Simulation summary

Cu$_{4}$GaTaO$_{8}$ (I$\bar{4}$m2, tetragonal) by AM05 -> net magnetization 0.26 μB/atom
Sc$_{4}$YN$_{5}$ (I4/mmm, tetragonal), uniaxial strain ε = -0.5% along [001] by DFT (LDA) -> calculated band gap E$_{g}$ 0.00 eV